Relaxed structures from a DFT study of Ir on Al's site in Al7BN8 (Cm)

They can include metastable forms and reference structures, such as a clean host or a free molecule. Learned potentials proposed many of the starting structures, and made any amorphous part.

A periodic cell (Al41B6IrN48, charge -3, atomic moments summing to 0.8 μB), relaxed in r2SCAN with forces of up to 0.15 eV/Å left:
96
Lattice="9.7657 0 0.0055 4.8829 -9.1373 0.0027 -0.0177 0 -10.5579" pbc="T T T"
Al 5 -6.106 -10.527
N 8.005 -3.056 -10.538
N 10.439 -7.619 -9.673
Al 12.312 -7.591 -9.659
Al 2.476 -4.608 -9.67
N 10.365 -4.605 -9.663
N 5.464 -4.537 -9.667
N 5.511 -1.552 -9.651
Al 7.384 -1.559 -9.67
Al 2.499 -1.461 -9.652
N 10.383 -1.516 -9.652
N 5.34 -7.648 -9.65
Al 7.376 -4.676 -9.637
Ir 7.618 -7.193 -9.43
Al 4.993 -7.606 -7.874
Al 9.779 -7.632 -7.896
Al 4.961 -4.58 -7.885
Al 9.781 -4.57 -7.895
Al 4.946 -1.512 -7.881
Al 9.835 -1.539 -7.879
N 12.805 -7.478 -7.788
N 3.031 -4.717 -7.822
N 7.896 -4.279 -7.769
N 7.929 -1.579 -7.845
N 3.039 -1.458 -7.805
N 7.95 -7.916 -7.475
Al 7.394 -6.095 -7.175
Al 12.262 -9.118 -6.999
N 5.532 -6.08 -7.002
N 10.579 -6.099 -7.046
B 12.216 -6.11 -7.032
Al 2.492 -3.08 -7.008
N 10.42 -3.06 -7.018
N 5.676 -3.026 -7.039
B 7.363 -2.995 -7.035
N 0.805 -0.032 -7.006
N 5.548 -0.009 -7.009
B 2.457 -0.041 -6.94
N 7.852 -2.968 -5.503
N 12.76 -6.113 -5.411
N 12.883 -9.132 -5.257
Al 4.893 -6.098 -5.304
N 7.997 -6.057 -5.316
Al 9.868 -6.091 -5.303
N 3.137 -3.065 -5.278
Al 9.744 -3.073 -5.299
Al 5.01 -3.042 -5.286
N 2.964 -0.075 -5.318
Al 0.108 -0.024 -5.274
Al 4.859 -0.015 -5.301
Al 7.396 -4.512 -4.487
N 5.486 -7.607 -4.387
Al 7.368 -7.574 -4.436
N 10.347 -7.642 -4.381
Al 12.234 -7.642 -4.384
Al 2.53 -4.566 -4.394
N 5.503 -4.593 -4.387
N 10.448 -4.565 -4.426
Al 2.471 -1.607 -4.352
N 10.35 -1.577 -4.361
N 5.499 -1.505 -4.367
Al 7.382 -1.5 -4.365
N 8.102 -4.161 -2.878
Al 9.853 -4.521 -2.652
Al 4.913 -7.683 -2.621
N 12.787 -7.72 -2.551
Al 9.82 -7.592 -2.592
N 7.875 -7.547 -2.561
Al 5.01 -4.58 -2.597
N 3.086 -4.473 -2.551
Al 9.805 -1.552 -2.582
Al 4.961 -1.542 -2.587
N 3.049 -1.702 -2.546
N 7.898 -1.297 -2.51
N 10.583 -9.125 -1.765
N 5.683 -6.184 -1.771
N 10.418 -6.069 -1.77
N 0.656 -0.034 -1.753
B 12.225 -9.129 -1.747
Al 12.255 -6.082 -1.726
N 5.558 -3.055 -1.726
B 2.477 -3.037 -1.711
Al 7.412 -2.986 -1.725
N 10.641 -3.044 -1.738
Al 2.498 -0.068 -1.704
B 7.203 -6.461 -1.639
N 7.901 -5.839 -0.566
N 7.884 -0.006 -0.155
N 2.998 -3.064 -0.13
N 3.197 -0.111 -0.065
Al 9.704 -6.108 -0.024
N 12.895 -6.08 -0.011
Al 9.891 -3.063 0.006
Al 4.892 -3.042 -0.008
Al 0.03 -0.01 -0.015
Al 5.009 -0.009 0

A periodic cell (Al104B15IrN120, charge -3, atomic moments summing to 0.8 μB), relaxed in r2SCAN with forces of up to 0.12 eV/Å left:
240
Lattice="9.7746 -9.1373 5.2844 -9.7746 -9.1373 -5.2844 4.8652 -9.1373 -10.5552" pbc="T T T"
Al -0.019 -16.768 -13.157
Al -0.005 -13.709 -13.153
Al 0.06 -22.851 -13.143
Al 0.052 -19.786 -13.147
N -1.848 -19.748 -13.072
Al -4.764 -16.731 -13.142
N -1.833 -17.067 -12.701
Al -2.392 -15.239 -12.422
N 0.811 -21.323 -12.297
N 0.658 -18.287 -12.279
N -4.253 -15.207 -12.253
N 0.809 -15.232 -12.305
B -2.442 -18.302 -12.172
N 2.969 -21.307 -10.693
N 2.968 -15.226 -10.684
N 3.133 -24.34 -10.562
N -1.933 -18.348 -10.553
Al -0.04 -18.282 -10.574
Al -4.891 -15.221 -10.561
N -1.785 -15.199 -10.571
Al 0.078 -15.228 -10.57
Al -0.026 -12.174 -10.57
N 3.129 -12.185 -10.55
N -1.922 -12.138 -10.64
Al 0.119 -21.321 -10.54
N 3.123 -18.266 -10.545
Al 2.509 -22.871 -9.655
Al 2.485 -19.762 -9.662
N 0.587 -16.774 -9.657
Al 2.466 -16.778 -9.668
Al -2.401 -16.706 -9.686
Al -2.408 -13.726 -9.676
N 0.596 -13.68 -9.656
Al 2.475 -13.671 -9.668
Al 2.501 -10.683 -9.668
N 5.35 -25.902 -9.635
N 5.459 -22.79 -9.636
N 0.607 -19.775 -9.64
N 5.477 -19.808 -9.637
N -4.288 -16.726 -9.638
N 5.486 -16.72 -9.644
N -4.29 -13.714 -9.636
N 5.486 -13.731 -9.643
N 0.617 -10.68 -9.65
N 5.486 -10.636 -9.636
Al 4.965 -22.849 -7.858
Al 0.062 -19.815 -7.867
Al 4.945 -19.776 -7.859
Al 9.823 -19.808 -7.859
Al 4.941 -16.757 -7.868
Al 0.05 -16.738 -7.882
Al 9.836 -16.74 -7.859
Al -4.821 -13.682 -7.864
Al 0.054 -13.71 -7.883
Al 4.944 -13.694 -7.868
Al 4.96 -10.667 -7.859
Al -4.839 -10.65 -7.853
Al 0.075 -10.639 -7.876
N 3.031 -22.963 -7.801
N 7.915 -19.859 -7.795
N 3.023 -19.667 -7.813
N 3.022 -16.874 -7.825
N -1.864 -16.617 -7.81
N 7.916 -16.616 -7.804
N -1.862 -13.824 -7.81
N 7.915 -13.849 -7.8
N 3.026 -13.578 -7.825
N -6.751 -10.791 -7.827
N 3.033 -10.781 -7.817
N -1.84 -10.527 -7.808
N 3.039 -7.475 -7.775
N 7.888 -22.549 -7.707
N 0.654 -21.32 -6.996
Al 2.499 -21.322 -6.991
N 5.679 -21.284 -7.001
B 7.34 -21.294 -6.985
N 10.416 -21.322 -7
N 0.805 -18.273 -7.033
B 2.443 -18.28 -7.016
N 5.532 -18.257 -6.996
Al 7.378 -18.251 -6.976
N 10.584 -18.272 -7.02
N -4.074 -15.223 -7.023
B -2.441 -15.224 -7.013
N 0.642 -15.225 -7.019
Al 2.484 -15.226 -7.017
N 5.701 -15.228 -7.024
B 7.343 -15.227 -7.01
N 10.425 -15.227 -7.003
B -7.319 -12.167 -7.005
N -4.237 -12.17 -7.001
Al -2.396 -12.17 -6.998
N 0.814 -12.177 -7.038
B 2.45 -12.163 -7.023
N 5.534 -12.195 -6.996
Al 7.38 -12.205 -6.979
N 5.676 -9.168 -6.977
N -4.038 -9.132 -7.029
B -2.424 -9.133 -7.006
N 0.671 -9.137 -7.001
Al 2.516 -9.126 -6.987
N 2.969 -18.276 -5.431
N 12.753 -18.281 -5.421
N -1.918 -15.224 -5.41
N 7.878 -15.232 -5.403
N -6.803 -12.19 -5.411
N 2.974 -12.168 -5.443
N -1.876 -9.139 -5.413
N 2.976 -6.086 -5.388
N 3.125 -21.314 -5.262
Al 5.004 -21.304 -5.255
Al 0.115 -18.275 -5.274
Al 4.871 -18.264 -5.281
N 8.027 -18.256 -5.25
Al 9.913 -18.263 -5.255
Al -0.019 -15.225 -5.3
N 3.126 -15.226 -5.299
Al 5.006 -15.229 -5.267
Al 9.787 -15.23 -5.275
Al -4.909 -12.161 -5.284
N -1.753 -12.176 -5.275
Al 0.118 -12.173 -5.282
Al 4.874 -12.194 -5.282
N -6.581 -9.211 -5.325
Al -4.772 -9.136 -5.264
Al 0.01 -9.134 -5.287
Al 0.135 -6.088 -5.259
N 8.013 -12.205 -5.243
N 3.125 -9.14 -5.246
Al 5.004 -9.147 -5.241
N 0.604 -19.819 -4.372
Al 2.487 -19.825 -4.371
N 5.484 -19.753 -4.351
Al 7.37 -19.741 -4.355
Al -2.395 -16.784 -4.376
N 5.507 -16.77 -4.369
Al 7.386 -16.773 -4.361
N 0.598 -16.724 -4.391
Al 2.484 -16.722 -4.404
N 10.423 -16.722 -4.359
Al 12.343 -16.706 -4.365
N -4.281 -13.675 -4.372
Al -2.399 -13.661 -4.381
N 0.596 -13.723 -4.398
Al 2.477 -13.716 -4.439
N 5.505 -13.69 -4.367
Al 7.381 -13.693 -4.359
N 10.39 -13.727 -4.353
N -4.246 -10.694 -4.362
Al -2.384 -10.682 -4.377
Al -7.264 -10.565 -4.36
N 0.617 -10.637 -4.366
Al 2.497 -10.633 -4.363
N -4.21 -7.619 -4.373
Al -2.37 -7.586 -4.373
N 0.622 -7.638 -4.359
Al 2.502 -7.641 -4.366
N 0.619 -4.539 -4.36
Al 2.5 -4.532 -4.367
N 5.471 -10.709 -4.338
Al 7.357 -10.739 -4.318
Ir -7.012 -7.156 -4.094
N 3.035 -13.752 -2.662
Al 0.074 -16.755 -2.597
Al 9.87 -16.758 -2.585
Al 4.951 -16.738 -2.582
N 3.045 -16.646 -2.613
Al 0.063 -13.683 -2.607
Al 4.943 -13.732 -2.582
Al 9.847 -13.697 -2.577
Al 0.08 -10.672 -2.585
Al 4.941 -10.663 -2.562
Al 0.078 -7.6 -2.583
Al 4.959 -7.624 -2.582
Al 0.07 -4.575 -2.585
N -1.848 -16.876 -2.542
N 7.95 -16.871 -2.525
N -1.852 -13.568 -2.546
N 7.929 -13.587 -2.515
N -1.83 -10.78 -2.536
N 7.918 -10.807 -2.492
N 3.029 -10.533 -2.509
N 3.043 -7.736 -2.52
N -1.826 -7.488 -2.526
N -1.84 -4.693 -2.532
N 3.041 -4.447 -2.526
N 0.792 -15.21 -1.803
B 2.45 -15.147 -1.825
N 0.662 -18.265 -1.739
Al 2.508 -18.232 -1.687
Al -2.368 -15.221 -1.716
N 5.556 -15.237 -1.718
Al 7.385 -15.236 -1.695
N 10.596 -15.224 -1.73
B 12.233 -15.235 -1.717
B -2.427 -12.177 -1.73
N 0.659 -12.182 -1.728
Al 2.502 -12.209 -1.683
N 5.7 -12.194 -1.726
B 7.333 -12.192 -1.7
Al -2.384 -9.133 -1.72
N 0.825 -9.133 -1.742
B 2.456 -9.145 -1.718
N 5.539 -9.14 -1.718
Al 7.379 -9.137 -1.713
B -2.444 -6.091 -1.733
N 0.666 -6.087 -1.72
Al 2.505 -6.087 -1.708
Al -2.388 -3.048 -1.719
N 0.82 -3.043 -1.747
N 3.004 -14.987 -0.478
N 7.868 -12.192 -0.113
N 2.98 -9.137 -0.122
Al 0.044 -18.256 -0.003
Al 4.801 -15.251 0.016
Al 0.195 -15.224 0.012
N 8.04 -15.225 0.026
Al 0.012 -12.181 -0.004
Al 4.979 -12.206 0.033
Al 9.763 -12.186 0.004
Al 0.133 -9.133 0.015
Al 4.877 -9.146 0.001
N 8.012 -9.139 0.016
Al -0.003 -6.086 -0.007
N 3.137 -6.093 0.02
Al 5.013 -6.087 0.018
Al 0.146 -3.035 0.016
N 3.117 -12.195 0.053
N 5.497 -13.736 0.92
Al 7.359 -13.749 0.915
Al 2.496 -10.708 0.925
N 5.499 -10.64 0.915
Al 7.377 -10.637 0.909
Al 2.502 -7.585 0.908
N 5.497 -7.64 0.912
Al 2.503 -4.591 0.905
Al 2.507 -13.816 0.97
Al 9.852 -10.638 2.7
N 7.932 -10.538 2.746
B 7.354 -9.137 3.559

A periodic cell (Al104B15IrN120, charge -3, atomic moments summing to 0.8 μB), relaxed in r2SCAN with forces of up to 0.11 eV/Å left:
240
Lattice="9.7746 -9.1373 5.2844 -9.7746 -9.1373 -5.2844 4.8652 -9.1373 -10.5552" pbc="T T T"
Al -0.008 -16.766 -13.16
Al -0.01 -13.698 -13.156
Al 0.059 -22.851 -13.138
Al 0.056 -19.791 -13.139
N -1.847 -19.741 -13.068
Al -4.784 -16.735 -13.13
N -1.833 -17.049 -12.739
Al -2.398 -15.232 -12.425
N 0.825 -21.328 -12.295
N 0.656 -18.284 -12.277
N -4.257 -15.209 -12.256
N 0.799 -15.227 -12.31
B -2.441 -18.293 -12.188
N 2.974 -21.305 -10.684
N 2.962 -15.225 -10.687
N 3.107 -24.344 -10.55
N -1.929 -18.336 -10.568
Al -0.036 -18.278 -10.568
Al -4.893 -15.22 -10.558
N -1.788 -15.201 -10.577
Al 0.075 -15.224 -10.569
Al 4.858 -15.222 -10.557
Al -0.032 -12.174 -10.566
N 3.122 -12.183 -10.55
N -1.926 -12.141 -10.636
Al 0.128 -21.315 -10.539
N 3.122 -18.262 -10.538
Al 2.489 -19.755 -9.652
N 0.586 -16.768 -9.652
Al 2.465 -16.774 -9.66
Al -2.401 -16.705 -9.682
Al -2.407 -13.729 -9.671
N 0.593 -13.679 -9.655
Al 2.472 -13.672 -9.665
Al 2.486 -10.683 -9.67
N 5.326 -25.918 -9.624
Al 2.501 -22.864 -9.647
N 5.45 -22.798 -9.638
N 0.615 -19.77 -9.638
N 5.477 -19.802 -9.629
N -4.287 -16.724 -9.637
N 5.482 -16.714 -9.633
N -4.291 -13.715 -9.633
N 5.485 -13.732 -9.637
N 0.603 -10.678 -9.648
N 5.484 -10.643 -9.631
Al 4.958 -22.846 -7.854
Al 0.07 -19.807 -7.865
Al 4.945 -19.771 -7.851
Al 9.816 -19.805 -7.857
Al 4.94 -16.751 -7.858
Al 0.052 -16.728 -7.874
Al 9.832 -16.737 -7.856
Al -4.818 -13.681 -7.859
Al 0.058 -13.708 -7.878
Al 4.944 -13.69 -7.861
Al 4.952 -10.666 -7.854
Al 0.065 -10.636 -7.871
N 3.029 -22.958 -7.8
N 7.911 -19.855 -7.787
N 3.025 -19.658 -7.801
N 3.021 -16.868 -7.811
N -1.862 -16.609 -7.808
N 7.916 -16.61 -7.795
N -1.859 -13.824 -7.808
N 7.917 -13.846 -7.791
N 3.029 -13.582 -7.833
N -6.745 -10.814 -7.827
N 3.028 -10.76 -7.838
Al -4.829 -10.655 -7.848
N -1.85 -10.522 -7.799
N 3.026 -7.471 -7.769
N 7.879 -22.55 -7.715
N 0.659 -21.315 -6.994
Al 2.5 -21.318 -6.986
N 5.671 -21.287 -7
B 7.335 -21.296 -6.985
N 10.407 -21.319 -6.998
N 0.807 -18.265 -7.027
B 2.44 -18.268 -7.007
N 5.527 -18.253 -6.985
N 10.572 -18.272 -7.013
Al 7.372 -18.246 -6.969
N -4.069 -15.218 -7.018
B -2.437 -15.22 -7.011
N 0.648 -15.22 -7.006
Al 2.49 -15.215 -6.997
N 5.699 -15.228 -7.017
B 7.343 -15.228 -7.001
N 10.426 -15.226 -6.998
B -7.315 -12.187 -7.003
N -4.231 -12.171 -6.992
Al -2.39 -12.173 -6.988
N 0.8 -12.171 -7.04
N 5.533 -12.187 -6.993
Al 7.375 -12.201 -6.97
B 2.452 -12.139 -7.031
N 5.68 -9.162 -6.976
N -4.051 -9.123 -7.023
B -2.432 -9.128 -7
N 0.662 -9.134 -6.996
Al 2.507 -9.127 -6.979
N 2.965 -12.135 -5.525
N 2.963 -18.263 -5.406
N 12.738 -18.282 -5.422
N -1.909 -15.223 -5.403
N 7.888 -15.242 -5.4
N -6.799 -12.195 -5.404
N -1.88 -9.139 -5.406
N 2.974 -6.084 -5.387
N 3.125 -21.314 -5.258
Al 5.004 -21.304 -5.251
Al 0.114 -18.276 -5.272
Al 4.864 -18.262 -5.271
Al 9.895 -18.262 -5.251
Al -0.01 -15.219 -5.287
N 3.128 -15.209 -5.266
Al 5.013 -15.217 -5.256
Al 9.788 -15.235 -5.272
Al -4.902 -12.166 -5.275
N -1.745 -12.178 -5.264
Al 0.13 -12.176 -5.271
Al 4.864 -12.198 -5.271
N -6.587 -9.229 -5.316
Al -9.751 -9.136 -5.277
Al -4.776 -9.142 -5.259
Al 0.012 -9.14 -5.278
Al 0.127 -6.087 -5.26
N 8.012 -18.254 -5.241
N 8.03 -12.188 -5.245
N 3.122 -9.136 -5.242
Al 5 -9.146 -5.237
Al 2.511 -13.642 -4.451
N 0.604 -19.818 -4.367
Al 2.485 -19.826 -4.37
Al -2.401 -16.781 -4.38
Al 7.369 -16.77 -4.352
N 0.591 -16.728 -4.374
Al 2.469 -16.703 -4.382
N 10.411 -16.726 -4.35
Al 12.322 -16.715 -4.355
N -4.267 -13.675 -4.361
Al -2.382 -13.665 -4.367
N 0.622 -13.726 -4.379
N 5.569 -13.688 -4.404
Al 7.414 -13.688 -4.37
N 10.387 -13.727 -4.354
N -4.245 -10.693 -4.354
Al -2.38 -10.685 -4.369
N 0.626 -10.641 -4.355
N -4.224 -7.611 -4.384
Al -2.377 -7.582 -4.378
N 0.615 -7.635 -4.357
Al 2.498 -7.636 -4.36
N 0.618 -4.542 -4.357
Al 2.499 -4.533 -4.364
N 5.48 -19.753 -4.346
Al 7.365 -19.743 -4.349
N 5.479 -16.768 -4.349
N 5.464 -10.704 -4.332
Al 7.355 -10.729 -4.318
Al -7.268 -10.583 -4.349
Al 2.513 -10.643 -4.345
Ir -7.043 -7.173 -4.134
N 3.23 -13.263 -2.863
Al 0.027 -16.813 -2.6
Al 9.856 -16.756 -2.577
Al 4.944 -16.719 -2.561
Al 0.129 -13.706 -2.584
Al 9.85 -13.693 -2.574
Al 4.982 -13.638 -2.626
Al 0.087 -10.672 -2.575
Al 4.922 -10.657 -2.556
Al 0.07 -7.595 -2.579
Al 4.955 -7.615 -2.578
Al 0.063 -4.579 -2.584
N -1.869 -16.886 -2.538
N 7.936 -16.865 -2.518
N 2.994 -16.682 -2.537
N -1.811 -13.586 -2.532
N 7.943 -13.579 -2.517
N -1.826 -10.782 -2.525
N 7.935 -10.787 -2.494
N 3.013 -10.408 -2.475
N 3.041 -7.693 -2.52
N -1.837 -7.485 -2.53
N -1.85 -4.694 -2.535
N 3.041 -4.44 -2.52
N 0.788 -15.311 -1.757
N 0.646 -18.3 -1.729
Al 2.489 -18.33 -1.672
Al -2.371 -15.223 -1.714
N 5.537 -15.193 -1.743
Al 7.373 -15.216 -1.704
N 10.594 -15.224 -1.728
B 12.231 -15.237 -1.713
B -2.411 -12.178 -1.719
N 0.673 -12.183 -1.711
N 5.754 -12.152 -1.709
B 7.344 -12.161 -1.689
Al 2.525 -12.105 -1.696
Al -2.382 -9.132 -1.714
N 0.811 -9.118 -1.734
B 2.461 -9.113 -1.724
N 5.54 -9.128 -1.713
Al 7.378 -9.129 -1.711
B -2.451 -6.091 -1.738
N 0.659 -6.083 -1.715
Al 2.501 -6.073 -1.698
Al -2.397 -3.052 -1.717
N 0.818 -3.053 -1.74
B 2.312 -15.588 -1.615
N 3.005 -14.966 -0.545
N 7.881 -12.184 -0.101
N 2.976 -9.117 -0.099
Al 4.804 -15.235 -0.007
N 8.029 -15.221 0.02
Al 0.016 -12.175 0.004
Al 4.983 -12.192 0.026
Al 9.77 -12.186 0.007
Al 0.134 -9.124 0.021
Al 4.872 -9.136 0.003
N 8.013 -9.136 0.019
N 3.139 -6.085 0.029
Al 5.015 -6.082 0.023
Al 0.14 -3.042 0.022
Al 0.142 -15.236 0.052
N 3.119 -12.183 0.055
Al 2.496 -13.808 0.949
N 5.486 -13.731 0.913
Al 7.355 -13.743 0.911
Al 2.499 -10.696 0.932
N 5.498 -10.63 0.92
Al 7.373 -10.632 0.91
Al 2.499 -7.574 0.919
N 5.497 -7.633 0.918
Al 2.5 -4.591 0.916
Al 9.837 -10.665 2.699
N 7.922 -10.543 2.749
B 7.337 -9.141 3.567

A periodic cell (Al41B6IrN48, charge +3, atomic moments summing to 0.8 μB), relaxed in r2SCAN with forces of up to 0.28 eV/Å left:
96
Lattice="9.7657 0 0.0055 4.8829 -9.1373 0.0027 -0.0177 0 -10.5579" pbc="T T T"
N 3.156 -0.047 -10.551
N 12.904 -6.097 -10.527
N 8.017 -3.02 -10.54
Al 9.89 -3.034 -10.534
N 10.314 -7.573 -9.658
N 5.584 -7.613 -9.639
Ir 7.602 -7.556 -9.632
Al 12.264 -7.581 -9.649
Al 2.499 -4.601 -9.631
N 10.378 -4.578 -9.62
N 5.495 -4.536 -9.629
Al 7.348 -4.426 -9.6
Al 2.444 -1.545 -9.592
N 5.475 -1.547 -9.617
Al 7.368 -1.542 -9.63
N 10.358 -1.485 -9.609
N 8.037 -7.407 -7.887
Al 4.94 -4.572 -7.85
Al 4.979 -7.627 -7.801
Al 9.992 -7.564 -7.833
N 12.82 -7.517 -7.818
N 3.041 -4.712 -7.791
Al 9.838 -4.537 -7.843
N 7.919 -4.36 -7.792
N 7.891 -1.641 -7.789
Al 9.785 -1.569 -7.843
Al 4.95 -1.512 -7.834
N 2.999 -1.417 -7.735
N 10.403 -9.116 -6.999
N 5.541 -6.092 -6.991
N 10.622 -6.051 -6.997
B 12.241 -6.051 -6.965
N 5.691 -3.04 -7.008
B 7.326 -3.008 -6.985
N 10.421 -3.044 -6.974
N 0.839 -0.064 -6.976
Al 7.377 -0.009 -6.971
Al 7.348 -5.898 -6.928
Al 2.486 -3.116 -6.941
B 2.31 -0.409 -6.768
N 12.743 -6.097 -5.395
N 7.853 -3.041 -5.393
N 2.949 -0.069 -5.41
Al 4.869 -6.095 -5.261
N 8.02 -6.094 -5.258
Al 9.75 -3.047 -5.258
Al 4.873 -0.018 -5.278
N 7.998 -0.005 -5.251
Al 9.9 -6.085 -5.245
N 3.131 -3.065 -5.232
Al 5.008 -3.055 -5.247
Al 0.088 -0.015 -5.21
Al 12.24 -7.652 -4.369
N 5.491 -7.599 -4.362
Al 7.357 -7.593 -4.396
N 10.353 -7.649 -4.371
N 5.498 -4.602 -4.356
Al 7.373 -4.589 -4.36
N 10.375 -4.543 -4.35
N 5.482 -1.503 -4.358
Al 7.361 -1.494 -4.36
Al 2.488 -4.55 -4.349
Al 2.48 -1.614 -4.31
N 10.374 -1.556 -4.33
Al 4.938 -7.625 -2.59
Al 9.839 -7.599 -2.595
Al 9.845 -4.57 -2.584
Al 4.946 -4.539 -2.587
Al 4.964 -1.538 -2.582
Al 9.822 -1.517 -2.563
N 12.796 -7.746 -2.526
N 7.908 -7.483 -2.532
N 7.915 -4.7 -2.521
N 3.036 -4.433 -2.504
N 3.044 -1.651 -2.485
N 7.914 -1.386 -2.515
N 10.595 -9.13 -1.756
B 12.229 -9.131 -1.757
N 5.702 -6.087 -1.758
B 7.296 -6.066 -1.841
Al 2.466 -0.001 -1.771
N 5.531 -9.129 -1.707
N 10.442 -6.089 -1.737
Al 12.285 -6.093 -1.713
B 2.448 -3.057 -1.706
N 5.542 -3.042 -1.707
Al 7.377 -3.034 -1.703
N 10.59 -3.043 -1.722
N 7.906 -6.005 -0.223
N 12.744 -9.123 -0.102
N 2.982 -3.039 -0.094
Al 5.025 -6.043 -0.006
Al 9.862 -6.03 -0.033
Al 4.88 -3.037 0.001
Al 5.122 -0.028 -0.008
Al 9.762 -0.026 -0.004

A periodic cell (Al41B6IrN48, charge -1, atomic moments summing to 0.7 μB), relaxed in r2SCAN with forces of up to 0.32 eV/Å left:
96
Lattice="9.7657 0 0.0055 4.8829 -9.1373 0.0027 -0.0177 0 -10.5579" pbc="T T T"
Al 4.982 -6.092 -10.545
Al 2.474 -4.597 -9.668
Al 7.361 -4.573 -9.716
N 10.353 -4.597 -9.674
N 5.474 -4.545 -9.672
N 5.506 -1.54 -9.653
Al 7.385 -1.539 -9.67
N 5.519 -7.599 -9.63
N 10.223 -7.568 -9.647
Al 12.195 -7.569 -9.647
Al 2.483 -1.47 -9.633
N 10.372 -1.488 -9.645
Ir 7.646 -7.408 -9.505
Al 4.979 -7.625 -7.86
Al 4.953 -4.592 -7.888
Al 9.815 -4.569 -7.894
Al 4.95 -1.53 -7.878
Al 9.831 -1.547 -7.87
Al 9.809 -7.662 -7.801
N 12.788 -7.501 -7.824
N 3.028 -4.721 -7.826
N 7.907 -4.411 -7.838
N 7.923 -1.633 -7.848
N 3.039 -1.439 -7.796
N 7.94 -7.9 -7.502
N 5.693 -3.056 -7.053
B 7.351 -3.041 -7.055
N 5.536 -6.098 -7.013
Al 7.38 -6.107 -7.041
N 10.579 -6.106 -7.042
B 12.221 -6.104 -7.024
Al 2.497 -3.077 -7.001
N 10.424 -3.064 -7.023
N 0.807 -0.036 -7.002
N 5.557 -0.037 -6.992
Al 7.392 -0.021 -7
B 2.45 -0.057 -6.914
N 7.858 -3.011 -5.531
N 12.76 -6.12 -5.431
Al 4.888 -6.107 -5.302
N 8.013 -6.073 -5.277
Al 9.89 -6.089 -5.28
N 3.15 -3.062 -5.281
Al 5.021 -3.054 -5.289
Al 9.752 -3.074 -5.303
N 2.97 -0.065 -5.319
Al 0.113 -0.026 -5.266
Al 4.871 -0.034 -5.277
N 8.009 -0.006 -5.267
Al 7.394 -4.518 -4.466
Al 12.239 -7.652 -4.395
N 5.489 -7.608 -4.381
Al 7.366 -7.583 -4.403
N 10.353 -7.649 -4.38
Al 2.543 -4.563 -4.401
N 5.505 -4.606 -4.391
N 10.46 -4.56 -4.43
Al 2.475 -1.611 -4.355
N 10.353 -1.578 -4.359
N 5.515 -1.522 -4.366
Al 7.396 -1.516 -4.378
N 8.103 -4.165 -2.86
Al 9.867 -4.49 -2.669
Al 4.905 -7.669 -2.624
N 12.781 -7.711 -2.554
Al 9.824 -7.585 -2.6
Al 5.011 -4.565 -2.602
Al 4.966 -1.537 -2.594
Al 9.805 -1.534 -2.581
N 7.881 -7.529 -2.54
N 3.087 -4.458 -2.545
N 3.052 -1.686 -2.541
N 7.901 -1.274 -2.512
N 10.585 -9.11 -1.758
B 12.223 -9.1 -1.764
N 5.682 -6.169 -1.768
N 10.424 -6.051 -1.794
Al 12.264 -6.071 -1.738
B 2.481 -3.03 -1.719
N 5.56 -3.044 -1.725
Al 7.409 -2.952 -1.749
N 10.649 -3.026 -1.74
Al 2.482 -0.06 -1.732
N 0.646 -0.012 -1.743
B 7.195 -6.442 -1.636
N 7.877 -5.872 -0.493
N 12.749 -9.089 -0.115
Al 9.717 -6.038 -0.101
N 2.998 -3.052 -0.12
N 3.176 -0.105 -0.074
Al 4.921 -9.113 0
N 12.876 -6.1 0.007
Al 4.892 -3.038 -0.014
N 8.032 -3.019 -0.007
Al 9.905 -3.031 -0.004
Al 5.003 -0.025 -0.019
